At the SevenNet-0 (machine-learned potential) level, Mg<sub>2</sub>ZrRh<sub>4</sub>Ge (P4/mmm) shows a mean atomic volume of 15.5 Å^3/atom.